Formula & Symmetry & Case & Functional & Remark & Result & measured \\
\hline
NbRh$_6$Be$_5$ & No. 71 & - & the RPA on formation and cohesion (on r2SCAN's orbitals) & - & RPA atomization energy per atom 5.35 eV atom⁻¹; formation energy in the random phase approximation -0.61 eV atom⁻¹ & - \\
Fe$_{15}$O$_{16}$ & No. 2 & - & r2SCAN+U & the magnetic order is undecided & magnetic moment per atom 0.19 μ_B/atom & - \\
NiSO$_4$ & No. 63 & - & HSE06 & - & calculated minimum direct energy gap 5.23 eV; ρ 3.95 g/cm^3; energy relative to competing phases -85 meV/atom & density = 4.01 g/cm³ (orthorhombic (I), X-ray density, X-ray diffraction) \\
ZrNiIr & No. 194 & - & r2SCAN & - & magnetic moment per atom 0.00 μ_B/atom & - \\
α-Li$_3$N & - & - & r2SCAN & - & magnetic moment per atom 0.00 μ_B/atom & - \\
Fe5GeB2 & I4/mcm & (102) surface & r2SCAN & - & surface energy γ 2.06 J m⁻² & - \\
Cs$_3$Ag$_3$As$_2$ & No. 166 & - & r2SCAN & - & magnetic moment per atom 0.00 μ_B/atom & - \\
rocksalt ScBi & - & - & r2SCAN+rVV10 & - & ρ 7.88 g/cm^3; cohesive energy per atom 4.24 eV atom⁻¹; density of states at the Fermi level 0.155 per eV per atom & - \\
Zn$_2$In$_2$O$_5$ & No. 160 & - & r2SCAN & - & calculated band gap 1.31 eV & Zn2In2O5 (phase not stated): band gap = 2.9 eV (3.6e+20 carriers per cm³) \\
Rb$_2$HgSnSe$_4$ (100) surface & No. 121 & - & r2SCAN & - & surface energy γ 0.22 J m⁻² & - \\
trirutile-type Li$_2$MoF$_6$ & - & - & derived from the RPA on the spins' coupling (on r2SCAN+U's orbitals) & too small to rank the orders & RPA stabilization energy of the lowest antiferro- or ferrimagnetic order over FM 0.4 meV per magnetic atom & - \\
Cu$_2$ZnGeSe$_2$S$_2$ & No. 31 & - & r2SCAN & - & average volume per atom 20.1 Å3/atom & - \\
Ga$_2$AlPSe$_3$ (20$\bar{1}$) surface & No. 8 & - & r2SCAN+rVV10 & - & surface energy γ 0.72 J m⁻² & - \\
FeAu$_3$ (110) surface & No. 123 & - & r2SCAN & - & surface energy γ 1.02 J m⁻² & - \\
GaAlSb2 & R3m & - & derived from G0W0@HSE06 & - & G0W0 correction to the HSE06 band gap 0.25 eV & - \\
CaGe$_2$ & No. 164 & - & r2SCAN & - & E$_{form}$ -0.54 eV atom⁻¹ & - \\